Simulation summary

According to PBEsol+D3(BJ), the MgO (1 1 0) surface (18.0 Å film) (remark: doubtful: it includes the strain energy of another functional's geometry) has a surface energy σ of 2.83 J/m². Measurements on MgO (Fm-3m) find a mean surface energy of 1 J/m² (298 K).
According to r2SCAN, the As₂Co₂Sr (1 0 1) surface (No. 139) (7.4 Å film) (remark: doubtful: it includes the strain energy of another functional's geometry) has a surface energy σ of 1.00 J/m².